First-principles data

2H-PbI2 (P-3m1) by PBEsol, with HSE06's band energies => hole mobility in the basal plane 24 cm²/(V s), acoustic phonons' share of the holes' resistance, to the nearest 5% 5 %
Mg₂Al₂Se₄S (P3̄m1) by PBEsol, with HSE06's band energies => hole mobility in the basal plane 39 cm²/(V s), acoustic phonons' share of the holes' resistance, to the nearest 5% 0.0 %